First-principles data

HISS predicts that a (11-20)-oriented trigonal TlCoBiCl$_{6}$ surface in P312 (film thickness 6.7 Å) has a CBM depth below vacuum of 3.38 eV. DFT-r2SCAN gives a (010)-oriented monoclinic Rb$_{3}$LuF$_{6}$ surface in C2/m (film thickness 9.9 Å) a CBM depth below vacuum of 1.47 eV.